compound & symmetry & system & functional & calculated E$_g$ [eV] \\
\hline
Al2Ga3N3As2 & C2 & -1.5% biaxial strain in the (001) plane & HSE12 & 2.04 \\